DFT results

Zn2AlPN4 (I-4); HSE06; calculated band gap 4.41 eV